First-principles data

With r2SCAN+rVV10, we obtain for one Ar atom in Si$_{22}$C$_{22}$O$_{33}$H$_{66}$ model of organosilicate glass (SiCOH) with a methyl-to-silicon ratio of 1 (remark: not checked against measurements; the glass is a bond-switching model; in some cells the top is approximate, as no saddle converged, or the gas only turns or shifts at the saddle, or one of the path's saddles is unconfirmed, so the barrier may be too low) an overall permeation barrier along the optimal minimum-energy path (MEP) through the glass, referenced to the isolated gas species (5-cell median) of 0.25 eV, an E$_{top}$ − E$_{gas}$ for permeation, ZPE included (highest point of the easiest path through the glass above the free-gas level, 5-cell median) of 0.26 eV, a migration barrier from the lowest-energy site to the highest saddle point on the most favorable path through the glass, median across 5 simulation cells of 0.43 eV and an activation energy for diffusion with ZPE correction (peak of the most favourable route through the glass, measured from the lowest-energy site, median across 5 cells) of 0.43 eV.
With DD-PBE0, we obtain for N on O's site in amorphous InGaZnO4 of low density (5.24 g/cm³) (at an O site originally bonded to Ga at 1.82 Å, Ga at 1.89 Å, Zn at 2.03 Å) (remark: a learned potential made the glass; not checked against measurements, and a related check on crystals missed; one site in one model) an E$_{c}$ − ε(+1/−1) of 1.70 eV and an ε(+1/−1) − E$_{v}$ of 1.91 eV.
With harmonic transition-state theory on rev-vdW-DF2, we obtain for the decomposition of CH$_{2}$N* to CH$_{2}$* + N* on the Mo/N-terminated (001) surface of β-Mo$_{2}$N (remark: this method missed its lab check on barriers) a base-10 logarithm of the forward reaction rate constant in s⁻¹ at 200 °C of 0.5, a base-10 logarithm of the forward reaction rate constant in s⁻¹ at 300 °C of 2.8, a base-10 logarithm of the forward reaction rate constant in s⁻¹ at 400 °C of 4.4 and a log10 of the reverse reaction rate per site in s⁻¹ at unit coverages and 300 °C of -2.0.
Calculations on the gas-phase dissociative ionization e⁻ + Se(OH)(OiPr) → Se(OH) + OiPr⁺ (rearranged) + 2 e⁻ with B2GP-PLYP-D3(BJ)//ωB97X-D3(BJ) (remark: not checked against measurements) yield a thermochemical threshold at 0 K of 8.11 eV.
With r2SCAN-D4//ωB97X-D3(BJ), we obtain for gaseous W(O)Me2⁻ (doublet, anion of: dimethyloxotungsten) an electronic energy of the quartet relative to the doublet of 0.34 eV.
Calculations on a hydrogen substitutional on germanium (HGe) in ordered Ge$_{0.25}$Si$_{0.75}$ (space group No. 115) (an ordered alloy, with the pure elements as reservoirs) with HSE (remark: not checked against measurements) yield an E$_{form}$ (E$_{F}$ at midgap) of 3.38 eV, a stable charge state q at midgap E$_{F}$ of 0.00 e, an E$_{f}$(q = 0, E$_{F}$ = E$_{VBM}$) of 3.38 eV and an E$_{f}$(q = -1, E$_{F}$ = E$_{VBM}$) of 4.01 eV.
With B3LYP-D4/C-PCM, we obtain for the second transition state in the aqueous cleavage of the Ge-O bond of GeH3-OH by HF (3 further explicit waters, etchant at 1 mol/L, associative path; at this point: 2 H transfers) a length of the Ge–O bond to the leaving group of 1.970 Å and a magnitude of the imaginary vibrational frequency of 241 cm-1.
With rev-vdW-DF2, we obtain for CH$_{2}$C on the (0001) surface of cobalt a Bader charge on the adsorbate (net) of -0.54 e, an adsorbate-induced work function change, one adsorbate per 0.85 nm² of -0.28 eV and a highest harmonic wavenumber of the adsorbate of 3065 cm-1.
Calculations on GaN (space group P63mc) (wurtzite structure, in compression along [2-1-10], other stresses relaxed) with r²SCAN yield a stored elastic energy at 0.8% strain in compression of 0.7 meV atom⁻¹, a stored elastic energy at 2% strain in compression of 4.5 meV atom⁻¹, a stored elastic energy at 4% strain in compression of 18.4 meV atom⁻¹, a stored elastic energy at 6% strain in compression of 43.0 meV atom⁻¹, a stored elastic energy at 8% strain in compression of 79.0 meV atom⁻¹ and a stored elastic energy at 10% strain in compression of 127.7 meV atom⁻¹.
With rev-vdW-DF2//r2SCAN+rVV10, we obtain for the reaction BuPO3H2 → O2P(OH)Bu* + H* (by O-H scission; BuPO3H2 = butylphosphonic acid) on hydroxylated monoclinic ZrO2(-111), with 4.5 bridging OH per nm² (1.33 nm² cell) (remark: not checked against measurements; the product is barely a minimum) a reaction energy to the adsorbed products, relative to the separated reactants of -2.22 eV.
With HSE, we obtain for WSe$_{2}$ (2H, freestanding monolayer, 2% biaxial tension) with C in place of one Se atom (remark: such values missed their lab check) an ε(0/−1) − E$_{v}$ of 1.36 eV, an E$_{c}$ − ε(0/−1) of 0.44 eV and a position of the 0/-1 defect transition level relative to E$_{vac}$ of -4.21 eV.
With ωB97M-V/SMD//B3LYP-D4, we obtain for Si–N bond scission by aqueous HF/H$_{3}$PO$_{4}$ in the SiN_x model cluster Si(NH$_{2}$)$_{2}$(OH)-NHSiH$_{3}$ (3 further explicit waters, etchant at 1 mol/L, its parts already together, associative path) (remark: this method missed its lab check; in ωB97M-V/SMD it lies below a neighboring minimum, so is no barrier from that side) a TS3 Gibbs energy vs. free reactants (2 H transfers, 25 °C) of -72.9 kJ mol⁻¹.
With HSE06-D3(BJ)//r2SCAN+rVV10, we obtain for the reaction N-H* + TiI4 → N-TiI3* + HI on amorphous Si3N4 with 4.3 NH2 and 4.3 NH per nm² (1.16 nm² cell) (remark: not checked against measurements; its edge-sharing tetrahedra may be unusually reactive; one patch of a glass that a learned potential made; other bonds change too; the adsorbed by-product has given its proton to another atom; the slab has a lower form) a reaction energy to the adsorbed products, relative to the separated reactants of -2.11 eV and a desorption energy of the gaseous by-product of 1.16 eV.
Calculations on gaseous TeO2Br (name: bromodioxotellurium) with PBE0-D3(BJ)//ωB97X-D3(BJ) (remark: not checked against measurements) yield a VIE of 10.56 eV, an adiabatic ionization potential with rearrangement of the cation of 9.47 eV, a vertical first electron affinity of 3.95 eV, an adiabatic electron affinity (AEA) of 4.27 eV and a first VDE of the corresponding monoanion of 4.44 eV.
With r²SCAN, we obtain for antipolar orthorhombic (Pbca) ZrO2 with Ce on 37.5% of the cation sites (stress-free, one quasi-random Zr20Ce12O64 cell) (remark: not checked against measurements; the antipolar phase is strongly distorted) a calculated bandgap (counting any defect levels) of 2.2 eV.
With LAK + Boltzmann transport with a constant mean free path, we obtain for Ti$_{2}$Ga$_{3}$ (space group No. 83) (r2SCAN structure) (remark: the same calculation in r2SCAN missed its lab check; the mean Hall coefficient's sign depends on the scattering that is assumed) a normal Hall coefficient at 295 K (low field along a, negative for n-type conduction) of 3.03 ×10⁻¹⁰ m³/C, a R$_{H}$ (ordinary, B → 0, B ∥ c, T = 295 K, negative if electron-like) of -0.813 ×10⁻¹⁰ m³/C and a low-field ordinary Hall constant at 295 K, averaged over field directions (positive if hole-like) of 1.75 ×10⁻¹⁰ m³/C.
With harmonic transition-state theory on RPBE//rev-vdW-DF2, we obtain for SiFI* dissociation to SiI* + F* over the hexagonal MoSi$_{2}$(10$\bar{1}$1) surface with Si termination a log10 of the reverse reaction rate per site in s⁻¹ at unit coverages and 300 °C of 6.4.
With a mean-field microkinetic model on r2SCAN+rVV10//rev-vdW-DF2 (worse than guessing on published processes), we obtain for Ru-on-Ru(0001) thermal ALD (CpRu(CO)2Et → O$_{2}$ → CH$_{3}$OH) (doses: 10 Pa for 2 s then 100 Pa for 10 s then 100 Pa for 10 s, with 5 s purges) (remark: this model missed its lab check; the model has no sink for the precursor's carbon, so any that stays limits growth; no growth of Ru, with solid C favoured; that may be false, as this functional puts deposition too far uphill) a net growth per cycle of ruthenium at a deposition temperature of 100 °C of 0.00 atoms/nm² and a net growth per cycle of ruthenium at a deposition temperature of 200 °C of 0.00 atoms/nm².
With optB88-vdW//r2SCAN+rVV10, we obtain for the reaction MoO2Cl2 → MoO2Cl* + Cl* at a full inhibitor layer of 3-hexyne (bound by hexyne → C6H9* + ½ H2; 2.7 per nm²), less one molecule per cell, on bare Cu(111) (1.48 nm² cell) (remark: not checked against measurements; the inhibitors move aside, over an unknown barrier) a reaction energy to the adsorbed products, relative to the separated reactants of -1.67 eV.
Calculations on subsurface boron occupying an interstitial position in Al(111) (2.0 B atoms/nm², most stable site up to 2.15 Å deep) with BEEF-vdW on rescaled rev-vdW-DF2 geometries (remark: the same calculation in rev-vdW-DF2 missed its lab check on pure metals; reference state: a whole plane shifted sideways, so it may depend on the slab's size) yield a ΔE vs. B(ads) of -0.24 eV.
With rev-vdW-DF2, we obtain for Al(CH3)2Cl adsorbed on W(110) (remark: this method missed its lab check on binding energies; some starts fell apart, so it may be short-lived) a ΔG$_{ads}$ (harmonic approximation, 200 °C, 10 Pa) of -0.72 eV, a ΔG$_{ads}$ (harmonic approximation, 300 °C, 10 Pa) of -0.44 eV and a ΔG$_{ads}$ (harmonic approximation, 400 °C, 10 Pa) of -0.17 eV.
Calculations on B on Ge's site in α-quartz GeO2 (space group P3121) (charge +1, spin 1, about C1 symmetry, nucleus: O with 1 B at 1.48 Å and 1 Ge at 1.83 Å, 2.4 Å from the atom with the most spin) with HSE (remark: a lower, rearranged state exists) yield a ¹⁷O A-tensor eigenvalue of smallest magnitude of 22.2 MHz, a principal component of A(¹⁷O) with the second-largest magnitude of 23.6 MHz, a largest-magnitude principal value of the ¹⁷O hyperfine tensor of -112 MHz and a core spin-polarisation contribution to A$_{iso}$(¹⁷O) of 38.3 MHz.
With ωB97M-V//ωB97X-D3(BJ), we obtain for gaseous SiH3(OH) (name: silanol) an O 2p contribution to the hole orbital after ionisation without geometry relaxation of 48 %, a H 1s contribution to the hole orbital after ionisation without geometry relaxation of 40 %, a Si 3p contribution to the hole orbital after ionisation without geometry relaxation of 9 % and an RMS radius of the vertically ionized orbital of 1.6 Å.
With binary-encounter-Bethe (BEB) theory on Hartree-Fock orbitals with an ωB97M-V threshold, we obtain for gaseous MoO2I (name: iododioxomolybdenum) (remark: not checked against measurements; Hartree-Fock's electronic state may differ from DFT's) a total ionization cross section at an incident electron energy of 10 eV of 0.0596 Å², a total ionization cross section at an incident electron energy of 12 eV of 0.562 Å², a total ionization cross section at an incident electron energy of 15 eV of 2.01 Å², a total ionization cross section at an incident electron energy of 20 eV of 4.48 Å², a total ionization cross section at an incident electron energy of 30 eV of 7.82 Å² and a total ionization cross section at an incident electron energy of 50 eV of 10.4 Å².
Calculations on the band of the bend of SiH bonded to C and two Si (mixed with the skeletal bend at C bonded to four Si; antisymmetric Si-C stretch of C bonded to four Si; the lower in wavenumber of 2 such; 2 modes per cell) at the reacting site after the step SiH2Cl2(g) → SiHCl2* + H* (at the two atoms of one dimer (bare Si and bare C)) on pristine Si(001)(2×1) (2.4 nm² cell) with rev-vdW-DF2 (remark: the product may have lower forms; less sure, as it couples to atoms that were held) yield an intensity-weighted band center in the harmonic approximation of 610 cm-1.
With r²SCAN, we obtain for Al on Ti's site in a stack of amorphous HfO2 between Ti3AlC(001) electrodes (in the electrode's outer plane at interface 1, at a site bonded to 4 Al + 1 C + 1 O, 7.2×10¹³ per cm²) (remark: one site in one model; not checked against measurements) a defect formation energy with E$_{F}$ at the electrode's Fermi level, referenced to bulk fcc Al and hcp Ti of 0.83 eV.
Calculations on gaseous N2F2⁺ (doublet, cation of: difluorodiazene) with ωB97X-D3(BJ) yield a Hirshfeld atomic charge of each F of 0.20 e, a Hirshfeld atomic charge of each N of 0.30 e, a Hirshfeld spin population per F atom of 0.11 and a Hirshfeld spin population per N atom of 0.39.
With HSE06-D3(BJ)//r2SCAN+rVV10, we obtain for the reaction Ge2H6(g) → GeH3* + GeH3* (dissociative adsorption; the two halves go to facing atoms of two dimer rows) at whichever two nearby dimer atoms give the lowest path (bare Ge and bare Ge) on biaxially strained (−1.5%) clean Ge(001)-(2×1) (2.48 nm² cell) (remark: not checked against measurements) an adsorption energy before reaction (negative if bound) of -0.74 eV, a reaction energy relative to the separated reactants of -1.66 eV and a ΔE$_{rxn}$ from the separated reactants to the product, at the most favourable site found of -2.15 eV.
Calculations on interstitial-O-containing asymmetric Σ27 GB in bcc Mo, planes (1 $\bar{4}$ 1)/($\bar{1}$1 $\bar{4}$ 5), misorientation angle 35.4° (site ranked 74 of 87 from the most stable by a learned potential, 0.79 solute atoms per nm²) with r²SCAN (remark: not checked against measurements) yield an energy change on moving the solute from its most stable site in bulk Mo to this site (negative if bound) of -0.31 eV.
Calculations on Y,Gd-codoped t-HfO$_{2}$ (P42/nmc) with 3.12% Y and 3.12% Gd on the cation sublattice and 1.56% of O sites vacant for charge compensation (stress-free, one quasi-random Hf30YGdO63 cell) with r2SCAN+rVV10 (remark: not checked against measurements) yield a Hill bulk modulus, B$_{H}$ of 202 GPa and a Hill-averaged shear modulus of 57 GPa.
Calculations on the reaction Mo(CH3C(CH2)(CH3)N)* → Mo* + CH3C(CH2)(CH3)N* on Si-terminated Mo3Si(110) with rev-vdW-DF2 (remark: this method missed its lab check; the saddle has no imaginary mode on a rigid slab; an earlier saddle may be higher) yield a forward barrier E$_{a}$,fwd, referenced to the adsorbed reactant of 0.80 eV.
Calculations on rock-salt MgO with 2 Be for Mg in 16 formula units (one quasi-random cell, (111) film at +2% biaxial strain, space group P1, pseudocubic axes a ≤ b ≤ c) with LDA (remark: the same calculation in PBEsol on the r2SCAN+rVV10 structure missed its lab check) yield an optical relative permittivity parallel to a of 3.16, a b-axis optical permittivity of 3.16 and a c-axis electronic dielectric constant of 3.18.